Relaxed structures from a DFT study of an As vacancy near the interface of pseudomorphic Al0.25Ga0.75As on GaAs(001)

They can include metastable forms and reference structures, such as a clean host or a free molecule. Learned potentials proposed many of the starting structures, and made any amorphous part.

A periodic cell (Al12As95Ga84, charge -2, net moment 1 μB), relaxed in r2SCAN:
191
Lattice="11.3359 0 0 0 11.3359 0 0 0 34.0223" pbc="T T T"
As 1.394 1.395 0.707
As 7.067 1.4 0.706
As 4.238 4.239 0.704
As 9.905 4.24 0.707
As 1.399 7.068 0.706
As 7.065 7.066 0.704
As 4.239 9.906 0.707
As 9.91 9.911 0.704
Ga 5.643 2.812 2.141
Ga 11.311 2.812 2.142
Ga 2.811 5.644 2.141
Ga 8.475 5.646 2.142
Ga 5.645 8.476 2.142
Ga 11.318 8.487 2.14
Ga 2.812 11.312 2.142
Ga 8.486 11.319 2.14
As 4.222 1.396 3.545
As 1.395 4.222 3.545
As 9.898 7.064 3.539
As 7.063 9.899 3.539
As 9.892 1.4 3.557
As 7.051 4.231 3.551
As 4.231 7.052 3.551
As 1.399 9.893 3.557
Ga 2.806 2.807 4.995
Ga 8.455 2.809 4.991
Ga 5.623 5.624 5.003
Ga 11.305 5.636 4.969
Ga 2.808 8.456 4.991
Ga 8.476 8.477 4.969
Ga 5.636 11.306 4.969
Ga 11.329 11.33 4.986
As 1.398 1.399 6.407
As 7.009 1.403 6.388
As 4.211 4.212 6.421
As 9.883 4.231 6.376
As 1.402 7.01 6.388
As 7.057 7.058 6.378
As 4.23 9.884 6.376
As 9.897 9.897 6.362
Ga 2.884 0.012 7.839
Ga 0.011 2.885 7.839
Ga 8.458 5.632 7.815
Ga 5.631 8.459 7.815
Ga 11.319 8.457 7.766
Ga 8.457 11.32 7.766
Ga 5.546 2.738 7.901
Ga 2.737 5.547 7.901
As 9.872 1.405 9.138
As 1.405 9.873 9.138
As 7.027 4.223 9.219
As 4.222 7.028 9.219
As 9.897 7.068 9.192
As 7.067 9.898 9.192
As 4.062 1.471 9.382
As 1.47 4.063 9.382
Ga 0.042 0.043 10.512
Ga 5.632 0.033 10.557
Ga 8.492 2.818 10.605
Ga 0.032 5.632 10.557
Ga 2.818 8.493 10.605
Ga 8.499 8.5 10.621
Ga 5.571 5.572 10.707
As 4.073 4.074 11.911
Ga 1.39 1.391 11.98
As 7.065 1.424 12.025
As 9.909 4.286 12.004
As 1.423 7.066 12.025
As 7.068 7.068 12.005
As 4.285 9.91 12.004
As 9.948 9.949 11.974
Ga 8.541 0.036 13.398
Ga 2.947 0.1 13.397
Ga 0.1 2.948 13.397
Ga 5.639 2.939 13.372
Ga 2.938 5.64 13.372
Ga 8.511 5.702 13.44
Ga 0.035 8.541 13.398
Ga 5.701 8.512 13.44
As 9.983 1.472 14.802
As 7.108 4.271 14.85
As 4.27 7.109 14.85
As 9.952 7.127 14.842
As 1.471 9.984 14.802
As 7.126 9.953 14.842
As 4.333 1.465 14.876
As 1.464 4.333 14.876
Ga 0.034 0.035 16.223
Ga 2.861 2.862 16.249
Ga 8.547 2.863 16.239
Ga 2.862 8.548 16.239
Ga 5.722 0.035 16.27
Ga 0.034 5.723 16.27
Ga 5.695 5.695 16.253
Ga 8.531 8.532 16.257
As 1.44 1.441 17.679
As 7.137 1.449 17.694
As 4.279 4.28 17.687
As 9.952 4.285 17.682
As 1.448 7.138 17.694
As 7.11 7.111 17.686
As 4.284 9.953 17.682
As 9.956 9.957 17.674
Ga 2.859 0.029 19.089
Ga 8.542 0.027 19.098
Ga 0.028 2.86 19.089
Ga 5.698 2.862 19.091
Ga 2.861 5.699 19.091
Ga 8.527 5.692 19.093
Ga 0.026 8.543 19.098
Ga 5.691 8.527 19.093
As 4.276 1.443 20.524
As 9.949 1.445 20.533
As 1.442 4.277 20.524
As 7.111 4.275 20.53
As 4.274 7.112 20.53
As 9.942 7.114 20.524
As 7.113 9.943 20.524
As 1.444 9.95 20.533
Al 0.022 0.023 21.942
Al 5.688 0.019 21.932
Ga 2.855 2.855 21.94
Ga 8.522 2.853 21.944
Al 0.018 5.688 21.932
Al 5.686 5.687 21.937
Ga 2.852 8.523 21.944
Ga 8.52 8.521 21.942
As 1.434 1.435 23.368
As 7.098 1.43 23.365
As 4.272 4.272 23.367
As 9.94 4.274 23.366
As 1.429 7.098 23.365
As 7.098 7.099 23.366
As 4.273 9.941 23.366
As 9.939 9.94 23.365
Ga 2.847 0.013 24.784
Ga 8.513 0.011 24.783
Ga 0.012 2.848 24.784
Ga 5.679 2.845 24.783
Ga 2.844 5.68 24.783
Ga 8.513 5.68 24.784
Ga 0.011 8.514 24.783
Ga 5.679 8.514 24.784
As 4.26 1.428 26.21
As 9.927 1.429 26.208
As 1.427 4.261 26.21
As 7.095 4.26 26.209
As 4.259 7.096 26.209
As 9.927 7.096 26.209
As 1.428 9.928 26.208
As 7.096 9.928 26.209
Al 0.003 0.004 27.622
Al 5.671 0.003 27.623
Ga 2.837 2.838 27.634
Ga 8.505 2.837 27.634
Al 0.002 5.672 27.623
Al 5.67 5.671 27.623
Ga 2.837 8.505 27.634
Ga 8.505 8.506 27.634
As 1.414 1.415 29.047
As 7.081 1.414 29.047
As 4.256 4.256 29.047
As 9.924 4.257 29.046
As 1.413 7.082 29.047
As 7.082 7.082 29.046
As 4.256 9.925 29.046
As 9.924 9.925 29.046
Ga 5.662 2.829 30.474
Ga 11.33 2.83 30.473
Ga 2.828 5.663 30.474
Ga 8.496 5.664 30.473
Ga 5.663 8.497 30.473
Ga 11.331 8.497 30.473
Ga 2.829 11.331 30.473
Ga 8.496 11.331 30.473
As 4.242 1.41 31.892
As 9.91 1.413 31.888
As 1.41 4.243 31.892
As 7.079 4.243 31.889
As 4.242 7.08 31.889
As 9.911 7.08 31.89
As 1.412 9.911 31.888
As 7.079 9.912 31.89
Ga 2.818 2.819 33.326
Ga 8.488 2.822 33.323
Al 5.653 5.654 33.31
Al 11.321 5.656 33.313
Ga 2.821 8.489 33.323
Ga 8.489 8.49 33.325
Al 5.655 11.322 33.313
Al 11.323 11.323 33.307

A periodic cell (Al12As95Ga84, charge -2, net moment 1 μB), relaxed in r2SCAN:
191
Lattice="11.3359 0 0 0 11.3359 0 0 0 34.0223" pbc="T T T"
As 1.416 1.413 0.722
As 7.083 1.413 0.717
As 4.255 4.254 0.717
As 9.923 4.255 0.718
As 1.415 7.081 0.717
As 7.083 7.081 0.72
As 4.257 9.922 0.718
As 9.924 9.922 0.717
Ga 2.844 0.003 2.157
Ga 8.507 0.002 2.152
Ga 5.667 2.832 2.153
Ga 11.33 2.83 2.156
Ga 2.834 5.667 2.153
Ga 8.503 5.667 2.156
Ga 0.003 8.502 2.153
Ga 5.67 8.502 2.155
As 4.268 1.411 3.576
As 9.909 1.421 3.574
As 1.422 4.242 3.56
As 7.082 4.248 3.564
As 4.249 7.087 3.565
As 9.925 7.081 3.566
As 1.415 9.929 3.56
As 7.091 9.921 3.563
Ga 0.006 0.012 5.002
Ga 5.7 0.004 5.022
Ga 2.833 2.822 5.001
Ga 8.477 2.829 5.019
Ga 0.004 5.654 4.996
Ga 5.662 5.661 4.995
Ga 2.833 8.515 4.994
Ga 8.511 8.508 4.995
As 1.419 1.417 6.419
As 4.256 4.235 6.405
As 9.918 4.236 6.406
As 1.42 7.084 6.387
As 7.087 7.084 6.39
As 4.256 9.932 6.404
As 9.92 9.934 6.405
As 7.092 1.416 6.477
Ga 2.835 5.659 7.817
Ga 8.493 5.657 7.821
Ga 0.002 8.507 7.815
Ga 5.68 8.512 7.82
Ga 2.851 0.007 7.866
Ga 8.584 0.029 7.916
Ga 5.597 2.802 7.91
Ga 11.326 2.828 7.869
As 7.106 4.216 9.238
As 1.406 4.278 9.224
As 4.287 7.053 9.208
As 9.887 7.114 9.209
As 1.435 9.888 9.218
As 7.068 9.951 9.237
As 10.09 1.35 9.383
As 4.092 1.485 9.373
Ga 5.607 0.03 10.639
Ga 8.567 2.805 10.645
Ga 11.308 5.69 10.604
Ga 2.866 8.477 10.602
Ga 5.673 5.631 10.651
Ga 8.497 8.537 10.651
Ga 0.442 0.04 10.976
Ga 2.397 2.774 10.977
As 7.084 1.418 12.039
As 4.201 4.233 12.009
As 10.017 4.195 12.05
As 1.416 7.086 12.032
As 7.084 7.086 12.037
As 9.965 9.938 12.012
As 4.153 9.978 12.043
Ga 2.285 0.087 13.088
Ga 0.53 2.741 13.115
Ga 8.571 0.029 13.43
Ga 5.593 2.809 13.429
Ga 8.519 5.614 13.43
Ga 2.873 5.693 13.447
Ga 11.293 8.477 13.449
Ga 5.646 8.558 13.429
As 4.065 1.342 14.685
As 10.089 1.497 14.696
As 7.069 4.213 14.83
As 1.381 9.896 14.846
As 7.095 9.96 14.829
As 1.446 4.282 14.851
As 4.277 7.116 14.86
As 9.886 7.059 14.862
Ga 5.584 0.033 16.154
Ga 11.308 0.011 16.206
Ga 2.855 2.827 16.207
Ga 8.572 2.804 16.164
Ga 5.682 5.659 16.245
Ga 11.331 5.661 16.25
Ga 2.833 8.516 16.249
Ga 8.481 8.515 16.25
As 7.076 1.416 17.594
As 1.413 1.417 17.65
As 4.257 4.243 17.665
As 9.917 4.237 17.665
As 1.412 7.087 17.674
As 7.08 7.084 17.68
As 4.25 9.939 17.664
As 9.91 9.934 17.666
Ga 8.468 0.004 19.049
Ga 2.826 0.015 19.07
Ga 0.003 2.822 19.07
Ga 5.692 2.833 19.051
Ga 2.831 5.66 19.072
Ga 8.507 5.662 19.077
Ga 5.658 8.511 19.075
Ga 11.333 8.515 19.075
As 4.261 1.425 20.499
As 9.901 1.413 20.498
As 1.415 4.245 20.511
As 7.087 4.249 20.512
As 4.244 7.087 20.509
As 9.92 7.089 20.51
As 1.416 9.928 20.513
As 7.079 9.921 20.512
Al 5.663 0.004 21.919
Al 11.325 0.004 21.914
Ga 2.839 2.833 21.922
Ga 8.503 2.833 21.926
Al 0.001 5.668 21.918
Al 5.666 5.669 21.916
Ga 2.829 8.505 21.926
Ga 8.499 8.503 21.924
As 1.411 1.415 23.349
As 7.08 1.414 23.354
As 4.254 4.256 23.353
As 9.923 4.255 23.354
As 1.411 7.082 23.355
As 7.079 7.082 23.352
As 4.252 9.924 23.354
As 9.92 9.924 23.354
Ga 2.829 0.001 24.771
Ga 8.5 0.001 24.773
Ga 0.001 2.835 24.771
Ga 5.667 2.835 24.773
Ga 2.834 5.669 24.773
Ga 8.501 5.669 24.771
Ga 5.666 8.503 24.771
Ga 11.333 8.503 24.773
As 4.248 1.418 26.201
As 9.918 1.419 26.202
As 1.418 4.251 26.203
As 7.085 4.251 26.203
As 4.249 7.087 26.203
As 9.916 7.086 26.203
As 1.416 9.918 26.203
As 7.085 9.918 26.203
Al -0.001 0.001 27.618
Al 5.667 0.001 27.617
Ga 2.834 2.835 27.628
Ga 8.502 2.834 27.628
Al -0.001 5.669 27.618
Al 5.668 5.669 27.618
Ga 2.833 8.503 27.628
Ga 8.501 8.503 27.628
As 1.413 1.413 29.047
As 7.081 1.413 29.047
As 4.255 4.255 29.047
As 9.923 4.255 29.046
As 1.413 7.081 29.047
As 7.081 7.081 29.047
As 4.255 9.924 29.046
As 9.923 9.924 29.047
Ga 2.834 0.001 30.474
Ga 8.502 0 30.474
Ga 0 2.834 30.474
Ga 5.668 2.834 30.474
Ga 2.834 5.668 30.474
Ga 8.502 5.668 30.474
Ga 0 8.502 30.474
Ga 5.668 8.502 30.474
As 4.249 1.419 31.897
As 9.92 1.417 31.897
As 1.418 4.25 31.895
As 7.087 4.25 31.896
As 4.251 7.086 31.896
As 9.918 7.086 31.896
As 1.419 9.918 31.895
As 7.086 9.918 31.896
Al 0.004 -0.001 33.32
Al 5.669 0 33.318
Ga 2.832 2.835 33.331
Ga 8.502 2.834 33.33
Al 0 5.668 33.319
Al 5.669 5.668 33.319
Ga 2.836 8.502 33.33
Ga 8.502 8.502 33.331

A periodic cell (Al12As95Ga84, charge -2, net moment 1 μB), relaxed in r2SCAN:
191
Lattice="11.3359 0 0 0 11.3359 0 0 0 34.0223" pbc="T T T"
As 1.394 1.434 0.708
As 7.064 1.431 0.712
As 4.236 4.273 0.713
As 9.904 4.272 0.71
As 1.396 7.099 0.712
As 7.063 7.1 0.711
As 4.236 9.941 0.711
As 9.903 9.94 0.713
Ga 2.812 0.022 2.137
Ga 8.482 0.019 2.145
Ga 5.649 2.853 2.143
Ga 11.316 2.853 2.143
Ga 2.815 5.688 2.145
Ga 8.483 5.687 2.14
Ga 5.649 8.521 2.142
Ga 11.317 8.521 2.143
As 4.223 1.44 3.551
As 9.898 1.439 3.555
As 1.394 4.273 3.555
As 7.064 4.274 3.552
As 4.228 7.111 3.556
As 9.896 7.105 3.553
As 1.392 9.948 3.55
As 7.058 9.942 3.556
Ga 5.634 0.025 4.984
Ga 11.314 0.026 4.989
Ga 2.808 2.856 4.989
Ga 8.479 2.858 4.987
Ga 5.645 5.69 4.983
Ga 11.312 5.691 4.988
Ga 2.809 8.536 4.982
Ga 8.48 8.525 4.982
As 1.395 1.439 6.401
As 7.044 1.446 6.386
As 4.224 4.28 6.391
As 9.902 4.267 6.397
As 1.387 7.127 6.385
As 7.059 7.11 6.39
As 9.89 9.946 6.391
As 4.215 9.955 6.405
Ga 8.463 0.031 7.812
Ga 5.63 2.858 7.834
Ga 11.319 2.851 7.848
Ga 2.802 5.708 7.811
Ga 8.48 5.69 7.819
Ga 5.638 8.531 7.82
Ga 11.311 8.54 7.834
Ga 2.8 0.034 7.863
As 9.862 1.439 9.222
As 1.395 4.309 9.22
As 7.061 4.275 9.222
As 4.221 7.12 9.228
As 9.894 7.109 9.222
As 7.049 9.949 9.228
As 4.197 1.479 9.272
As 1.355 9.973 9.272
Ga 5.662 5.707 10.646
Ga 8.462 8.508 10.646
Ga 5.645 0.049 10.663
Ga 11.225 0.042 10.741
Ga 2.79 2.945 10.741
Ga 8.521 2.912 10.68
Ga 11.258 5.648 10.68
Ga 2.785 8.524 10.663
Ga 1.4 1.436 12.031
As 7.107 1.426 12.057
As 10.065 4.105 12.129
As 4.277 4.323 12.073
As 1.407 7.062 12.057
As 7.091 7.078 12.058
As 9.846 9.892 12.073
As 4.212 9.957 12.065
Ga 8.581 5.588 13.404
Ga 8.553 0.058 13.548
Ga 5.678 2.844 13.45
Ga 2.776 5.617 13.548
Ga 5.663 8.507 13.476
Ga 11.326 8.491 13.451
Ga 2.81 0.021 13.563
As 10.12 1.538 14.68
As 1.298 4.047 14.679
As 4.274 1.441 14.912
As 7.125 4.234 14.867
As 9.933 7.046 14.867
As 4.249 7.079 14.875
As 1.393 9.893 14.913
As 7.091 9.919 14.875
Ga 11.265 0.046 16.223
Ga 8.609 2.749 16.176
Ga 2.787 2.903 16.226
Ga 0.083 5.559 16.171
Ga 5.689 5.651 16.265
Ga 2.838 8.476 16.304
Ga 8.518 8.481 16.268
Ga 5.692 11.33 16.299
As 1.42 1.409 17.666
As 7.131 1.422 17.679
As 4.261 4.243 17.69
As 9.94 4.233 17.655
As 1.407 7.033 17.678
As 7.093 7.072 17.696
As 4.253 9.92 17.707
As 9.93 9.911 17.69
Ga 2.823 0.01 19.093
Ga 0.01 2.823 19.074
Ga 5.69 2.826 19.081
Ga 8.528 5.641 19.074
Ga 2.846 5.657 19.097
Ga 0.007 8.478 19.08
Ga 5.676 8.494 19.103
Ga 8.512 11.322 19.097
As 4.26 1.416 20.523
As 9.929 1.413 20.528
As 1.422 4.239 20.528
As 7.099 4.245 20.525
As 4.254 7.081 20.535
As 9.923 7.072 20.525
As 1.419 9.906 20.522
As 7.091 9.913 20.536
Ga 2.842 2.829 21.937
Ga 8.51 2.826 21.938
Al 0.007 5.659 21.931
Al 5.678 5.661 21.931
Ga 2.836 8.501 21.941
Ga 8.508 8.491 21.938
Al 0.004 11.327 21.93
Al 5.669 11.333 21.934
As 1.417 1.409 23.364
As 7.083 1.412 23.367
As 4.258 4.253 23.367
As 9.925 4.251 23.367
As 1.414 7.079 23.367
As 7.083 7.078 23.369
As 4.254 9.922 23.369
As 9.923 9.919 23.367
Ga 2.833 0 24.783
Ga 0.002 2.831 24.78
Ga 5.669 2.834 24.782
Ga 2.835 5.668 24.78
Ga 8.504 5.665 24.782
Ga 0 8.501 24.782
Ga 5.668 8.501 24.781
Ga 8.502 11.334 24.78
As 4.247 1.421 26.212
As 9.915 1.42 26.211
As 1.415 4.252 26.211
As 7.083 4.253 26.212
As 4.247 7.089 26.212
As 9.915 7.088 26.213
As 1.414 9.921 26.212
As 7.082 9.921 26.212
Al 5.663 0.004 27.622
Al 11.331 0.004 27.623
Ga 2.83 2.838 27.632
Ga 8.498 2.837 27.632
Al 5.664 5.672 27.622
Al 11.332 5.671 27.622
Ga 2.829 8.506 27.632
Ga 8.497 8.506 27.632
As 7.073 1.421 29.05
As 1.405 7.089 29.05
As 1.405 1.421 29.051
As 4.247 4.263 29.05
As 9.915 4.263 29.05
As 7.073 7.089 29.051
As 4.246 9.931 29.051
As 9.914 9.931 29.05
Ga 2.824 0.009 30.474
Ga 8.492 0.009 30.472
Ga 5.659 2.843 30.473
Ga 11.326 2.843 30.473
Ga 2.825 5.678 30.472
Ga 8.493 5.677 30.473
Ga 5.658 8.511 30.473
Ga 11.326 8.511 30.473
As 4.237 1.431 31.895
As 9.904 1.43 31.894
As 1.405 4.264 31.894
As 7.073 4.263 31.895
As 4.237 7.099 31.895
As 9.905 7.099 31.895
As 1.404 9.93 31.895
As 7.073 9.931 31.894
Al 5.654 0.014 33.313
Al 11.32 0.014 33.313
Ga 2.82 2.85 33.323
Ga 8.488 2.847 33.324
Al 5.654 5.682 33.313
Al 11.322 5.682 33.313
Ga 2.82 8.516 33.324
Ga 8.488 8.516 33.323

A periodic cell (Al12As95Ga84, charge -1), relaxed in r2SCAN:
191
Lattice="11.3359 0 0 0 11.3359 0 0 0 34.0223" pbc="T T T"
As 1.413 1.414 0.711
As 7.081 1.414 0.702
As 4.25 4.25 0.697
As 9.922 4.253 0.707
As 1.413 7.082 0.703
As 7.081 7.082 0.703
As 4.253 9.922 0.707
As 9.924 9.925 0.697
Ga 8.507 0.001 2.124
Ga 5.662 2.833 2.124
Ga 11.334 2.835 2.138
Ga 2.832 5.662 2.124
Ga 8.501 5.668 2.131
Ga 0 8.507 2.124
Ga 5.668 8.501 2.131
Ga 2.834 11.335 2.138
As 4.255 1.418 3.548
As 9.915 1.415 3.548
As 1.417 4.255 3.548
As 7.073 4.252 3.535
As 4.251 7.074 3.535
As 9.918 7.095 3.535
As 1.414 9.916 3.548
As 7.094 9.919 3.535
Ga 0 0.001 4.975
Ga 5.686 0 4.961
Ga 2.833 2.833 4.974
Ga 8.482 2.833 4.96
Ga 0 5.687 4.961
Ga 5.666 5.666 4.971
Ga 2.833 8.483 4.96
Ga 8.503 8.504 4.97
As 9.884 4.285 6.342
As 4.284 9.884 6.342
As 1.417 1.417 6.38
As 7.084 1.417 6.394
As 4.254 4.254 6.388
As 1.416 7.085 6.395
As 7.084 7.085 6.383
As 9.915 9.916 6.389
Ga 11.291 2.879 7.743
Ga 2.878 11.292 7.743
Ga 5.662 2.838 7.826
Ga 2.838 5.663 7.826
Ga 8.49 5.68 7.824
Ga 5.679 8.491 7.824
Ga 11.331 8.508 7.827
Ga 8.507 11.331 7.826
As 4.234 1.383 9.185
As 9.935 1.452 9.184
As 1.381 4.235 9.185
As 7.091 4.246 9.244
As 4.245 7.091 9.244
As 9.924 7.079 9.244
As 1.452 9.937 9.186
As 7.078 9.925 9.244
Ga 0.433 0.436 10.523
Ga 2.4 2.401 10.524
Ga 8.549 2.84 10.658
Ga 5.595 5.595 10.661
Ga 11.33 5.621 10.658
Ga 2.839 8.55 10.658
Ga 8.574 8.576 10.66
Ga 5.619 11.331 10.658
As 4.058 4.059 11.935
As 10.111 10.112 11.935
As 7.084 1.417 12.035
As 1.417 7.085 12.035
As 7.084 7.085 12.029
As 10.094 4.076 12.119
As 4.076 10.094 12.119
Ga 8.565 0 13.405
Ga 5.604 2.835 13.405
Ga 2.835 5.605 13.405
Ga 8.56 5.609 13.428
Ga -0.001 8.566 13.405
Ga 5.609 8.561 13.428
Ga 2.439 0.393 13.512
Ga 0.391 2.441 13.511
As 7.068 4.24 14.823
As 4.239 7.069 14.823
As 9.928 7.102 14.824
As 7.101 9.929 14.824
As 4.23 1.436 14.881
As 9.936 1.4 14.882
As 1.435 4.231 14.881
As 1.399 9.938 14.882
Ga 5.675 5.676 16.247
Ga 11.33 5.671 16.247
Ga 5.67 11.331 16.247
Ga 8.498 2.84 16.251
Ga 2.873 2.874 16.318
Ga 2.839 8.499 16.251
Ga 8.494 8.495 16.251
Ga 11.296 11.297 16.314
As 1.415 1.416 17.688
As 7.082 1.416 17.683
As 4.281 4.282 17.724
As 9.914 4.259 17.679
As 1.414 7.083 17.682
As 7.083 7.084 17.685
As 4.258 9.915 17.679
As 9.892 9.893 17.725
Ga 2.832 0.001 19.094
Ga 8.487 0 19.113
Ga 0 2.833 19.094
Ga 5.681 2.834 19.112
Ga 2.833 5.682 19.112
Ga 8.501 5.668 19.101
Ga -0.001 8.488 19.113
Ga 5.667 8.502 19.101
As 4.25 1.416 20.529
As 9.915 1.421 20.529
As 1.415 4.251 20.529
As 7.094 4.251 20.539
As 4.25 7.095 20.539
As 9.915 7.078 20.54
As 1.42 9.916 20.529
As 7.077 9.916 20.54
Al 0.001 0.002 21.935
Al 5.662 0.001 21.945
Ga 2.832 2.833 21.945
Al 0 5.663 21.945
Al 5.668 5.669 21.942
Ga 8.507 2.834 21.956
Ga 2.833 8.508 21.956
Ga 8.501 8.502 21.952
As 1.412 1.413 23.369
As 7.08 1.413 23.369
As 4.253 4.254 23.366
As 9.925 4.253 23.377
As 1.413 7.082 23.369
As 7.08 7.081 23.372
As 4.252 9.926 23.377
As 9.924 9.925 23.366
Ga 2.831 0.002 24.791
Ga 8.502 0 24.786
Ga 0.001 2.832 24.791
Ga 5.666 2.834 24.786
Ga 2.833 5.667 24.786
Ga 8.501 5.668 24.789
Ga -0.001 8.503 24.786
Ga 5.667 8.502 24.79
As 4.249 1.42 26.212
As 9.917 1.417 26.212
As 1.419 4.25 26.212
As 7.084 4.25 26.211
As 4.249 7.085 26.211
As 9.917 7.088 26.211
As 1.416 9.918 26.212
As 7.087 9.918 26.212
Al 5.668 0.001 27.622
Al 11.334 -0.001 27.625
Ga 2.834 2.835 27.636
Ga 8.5 2.833 27.633
Al 0 5.669 27.622
Al 5.667 5.668 27.624
Ga 2.833 8.501 27.633
Ga 8.502 8.503 27.635
As 1.412 1.413 29.047
As 7.08 1.413 29.049
As 4.255 4.255 29.05
As 9.922 4.256 29.046
As 1.412 7.081 29.049
As 7.08 7.081 29.047
As 4.255 9.922 29.046
As 9.922 9.923 29.05
Ga 2.834 -0.001 30.468
Ga 8.501 0 30.471
Ga 5.667 2.833 30.471
Ga 11.334 2.835 30.467
Ga 2.833 5.668 30.471
Ga 8.501 5.668 30.469
Ga -0.001 8.502 30.471
Ga 5.667 8.502 30.469
As 4.248 1.416 31.889
As 9.918 1.42 31.889
As 1.415 4.249 31.889
As 7.086 4.25 31.89
As 4.249 7.087 31.89
As 9.917 7.085 31.89
As 1.419 9.919 31.889
As 7.084 9.918 31.89
Al 0.003 0.003 33.304
Al 5.666 -0.001 33.307
Ga 2.83 2.83 33.314
Ga 8.502 2.835 33.316
Al 5.667 5.668 33.305
Al 11.334 5.667 33.307
Ga 2.834 8.503 33.316
Ga 8.501 8.502 33.314

A periodic cell (Al12As95Ga84, charge -1), relaxed in r2SCAN:
191
Lattice="11.3359 0 0 0 11.3359 0 0 0 34.0223" pbc="T T T"
As 1.386 1.442 0.72
As 7.061 1.434 0.715
As 4.232 4.278 0.717
As 9.901 4.275 0.713
As 1.394 7.103 0.715
As 7.06 7.104 0.719
As 4.234 9.942 0.715
As 9.898 9.944 0.717
Ga 2.809 0.025 2.139
Ga 8.477 0.024 2.149
Ga 5.643 2.855 2.143
Ga 2.81 5.693 2.15
Ga 8.481 5.689 2.144
Ga 11.315 8.527 2.143
Ga 11.306 2.865 2.156
Ga 5.644 8.526 2.15
As 4.22 1.444 3.555
As 9.882 1.447 3.569
As 1.386 4.289 3.57
As 7.057 4.276 3.556
As 4.219 7.118 3.568
As 9.895 7.112 3.556
As 1.389 9.952 3.555
As 7.051 9.952 3.568
Ga 5.626 0.033 4.997
Ga 11.313 0.037 4.986
Ga 2.798 2.857 4.985
Ga 8.452 2.858 5.003
Ga 5.638 5.69 4.98
Ga 11.312 5.718 5.004
Ga 2.801 8.545 4.995
Ga 8.48 8.532 4.98
As 1.394 1.441 6.409
As 7.013 1.454 6.429
As 4.214 4.278 6.391
As 9.896 4.274 6.391
As 7.051 7.119 6.383
As 1.38 7.159 6.428
As 4.197 9.973 6.425
As 9.893 9.956 6.391
Ga 8.472 0.033 7.807
Ga 11.309 2.861 7.83
Ga 2.802 5.7 7.805
Ga 8.474 5.696 7.792
Ga 5.631 8.54 7.805
Ga 2.788 0.046 7.898
Ga 5.556 2.848 7.879
Ga 11.322 8.615 7.879
As 9.9 1.418 9.221
As 1.417 4.273 9.218
As 7.041 4.285 9.195
As 4.217 7.124 9.218
As 9.885 7.13 9.195
As 7.046 9.954 9.218
As 4.095 1.507 9.377
As 1.328 10.076 9.378
Ga 5.649 0.076 10.623
Ga 8.487 2.873 10.575
Ga 5.656 5.702 10.623
Ga 11.297 5.684 10.574
Ga 2.758 8.521 10.623
Ga 8.468 8.516 10.624
Ga 11.28 0.247 10.97
Ga 2.589 2.894 10.964
As 7.129 1.413 12.035
As 10.038 4.133 11.974
As 4.285 4.302 12.047
As 1.42 7.041 12.034
As 7.14 7.031 12.033
As 4.293 9.877 12.002
As 9.869 9.886 12.048
Ga 0.503 2.337 12.496
Ga 5.712 2.851 13.398
Ga 8.605 5.564 13.426
Ga 11.318 8.457 13.398
Ga 8.55 0.002 13.503
Ga 2.832 5.619 13.502
Ga 5.725 8.444 13.466
Ga 3.088 11.081 13.692
As 10.118 1.481 14.656
As 1.356 4.048 14.655
As 4.299 1.449 14.874
As 7.138 4.212 14.857
As 9.956 7.032 14.857
As 4.27 7.064 14.869
As 1.384 9.868 14.875
As 7.106 9.898 14.868
Ga 11.303 0.043 16.221
Ga 8.633 2.762 16.167
Ga 2.791 2.865 16.226
Ga 0.068 5.533 16.162
Ga 5.705 5.638 16.26
Ga 2.863 8.461 16.294
Ga 8.531 8.463 16.264
Ga 5.708 11.305 16.29
As 7.154 1.407 17.647
As 1.422 7.009 17.645
As 1.435 1.394 17.669
As 4.272 4.221 17.663
As 9.955 4.216 17.657
As 7.107 7.058 17.687
As 4.264 9.908 17.699
As 9.952 9.9 17.663
Ga 0.023 2.809 19.084
Ga 5.707 2.809 19.066
Ga 2.862 5.641 19.083
Ga 8.536 5.633 19.077
Ga 0.023 8.46 19.064
Ga 5.689 8.479 19.099
Ga 2.841 11.328 19.099
Ga 8.528 11.306 19.083
As 4.276 1.406 20.51
As 9.936 1.398 20.515
As 1.438 4.23 20.515
As 7.107 4.229 20.51
As 4.263 7.066 20.519
As 9.937 7.064 20.51
As 1.429 9.888 20.509
As 7.105 9.902 20.519
Ga 2.856 2.82 21.935
Ga 8.518 2.814 21.936
Al 5.687 5.649 21.924
Al 0.018 5.651 21.926
Ga 2.846 8.486 21.939
Ga 8.52 8.482 21.935
Al 0.013 11.312 21.924
Al 5.683 11.322 21.928
As 1.425 1.399 23.35
As 7.09 1.403 23.359
As 4.267 4.246 23.359
As 9.933 4.243 23.355
As 1.422 7.07 23.36
As 7.092 7.069 23.356
As 4.264 9.913 23.356
As 9.932 9.91 23.359
Ga 0.01 2.822 24.774
Ga 5.676 2.825 24.781
Ga 2.843 5.66 24.78
Ga 8.511 5.657 24.778
Ga 0.007 8.492 24.781
Ga 5.676 8.492 24.777
Ga 2.841 11.327 24.778
Ga 8.509 11.326 24.779
As 4.251 1.415 26.205
As 9.921 1.415 26.204
As 1.42 4.245 26.204
As 7.089 4.247 26.206
As 4.252 7.084 26.206
As 9.919 7.082 26.206
As 1.42 9.915 26.205
As 7.087 9.914 26.205
Al 0.001 -0.001 27.62
Ga 2.834 2.833 27.631
Ga 8.503 2.833 27.631
Al 0.001 5.666 27.62
Al 5.669 5.667 27.62
Ga 2.834 8.502 27.632
Ga 8.502 8.5 27.632
Al 5.668 11.335 27.62
As 1.407 1.418 29.048
As 7.074 1.418 29.047
As 4.249 4.26 29.047
As 9.917 4.26 29.048
As 1.407 7.087 29.047
As 7.075 7.086 29.048
As 4.249 9.929 29.049
As 9.917 9.928 29.047
Ga 2.826 0.008 30.475
Ga 8.494 0.007 30.472
Ga 5.659 2.841 30.474
Ga 11.328 2.841 30.473
Ga 2.827 5.676 30.472
Ga 8.494 5.675 30.474
Ga 5.66 8.509 30.473
Ga 11.328 8.51 30.474
As 4.235 1.432 31.898
As 9.904 1.431 31.894
As 1.404 4.264 31.894
As 7.072 4.264 31.896
As 4.237 7.099 31.895
As 9.904 7.1 31.896
As 1.403 9.932 31.898
As 7.072 9.931 31.895
Al 5.653 0.014 33.315
Al 11.319 0.018 33.318
Ga 8.486 2.848 33.324
Ga 2.815 2.852 33.328
Al 5.653 5.684 33.317
Al 11.321 5.684 33.314
Ga 2.819 8.517 33.325
Ga 8.486 8.518 33.327
